Computed values

GeH4 (space group I-43m) | r2SCAN+D3(BJ) | calculated lowest direct bandgap 6.899 eV
C$_{6}$H$_{10}$O$_{3}$ (space group #145), at p = 6 GPa | evGW@r2SCAN | calculated lowest direct bandgap 8.581 eV
Hg$_{4}$Zn$_{3}$Te$_{7}$ (space group #160), ordered R3m structure with 14% unlike-atom pairs | HSE06 | calculated lowest direct bandgap 0.424 eV
Cd$_{3}$Zn$_{2}$S$_{5}$ (space group #119) | HSE06 | calculated lowest direct bandgap 2.522 eV
CuMn2InTe4 (space group I-42m) | MS-PBEl | calculated lowest direct bandgap 1.139 eV
CrP2 (space group P-6m2) | SCAN | calculated lowest direct bandgap 0.252 eV
CaGe$_{2}$O$_{5}$ (space group #2), at p = 12 GPa | TASK | calculated lowest direct bandgap 5.091 eV
TeOI$_{2}$ (space group #14), at p = 1 GPa | HSE06+D3(BJ) | calculated lowest direct bandgap 1.312 eV | directional harmonic mean hole mass ⟨1/m$_{h}$*⟩⁻¹ 0.676 m_e
Cd$_{2}$Hg$_{2}$ZnSe$_{5}$ (space group #119) | B1WC | calculated lowest direct bandgap 0.656 eV
LiCdBr$_{3}$ (space group #12) | HSE06+D3(BJ) | calculated lowest direct bandgap 4.056 eV
Hg$_{2}$Zn$_{2}$SeTe$_{3}$ (space group #115) | GW (G₀W₀@HSE06) | calculated lowest direct bandgap 0.765 eV | optical transition energy (median) 4.439 eV
Pb3CdTe4 (space group R-3m) | HLE17 | calculated lowest direct bandgap 1.319 eV
C$_{16}$H$_{24}$B$_{2}$P$_{2}$ (space group #2), at p = 2 GPa | HISS | calculated lowest direct bandgap 5.237 eV | directional harmonic mean hole mass ⟨1/m$_{h}$*⟩⁻¹ 1.653 m_e
ZnSnP$_{2}$ (zinc tin phosphide) (space group #39) | GW (G₀W₀@PBEsol) | calculated lowest direct bandgap 1.059 eV; vs experiment: ZnSnP2 (chalcopyrite, I-42d): band gap 1.45 eV
CuInSiTe$_{4}$ (space group #82) | HSE06 | calculated lowest direct bandgap 1.965 eV | isotropic shear modulus μ (Hill approximation) 16.81 GPa | aggregate Young's modulus Y (VRH) 41.96 GPa | second-order elastic constant C$_{11}$ 44.58 GPa | second-order elastic constant C$_{12}$ 13.37 GPa | second-order elastic constant C$_{13}$ 23.47 GPa
ZnSc$_{2}$GeN$_{4}$ (space group #121), at the lattice parameters of ZnIn$_{2}$GeN$_{4}$ | B1WC | calculated lowest direct bandgap 3.889 eV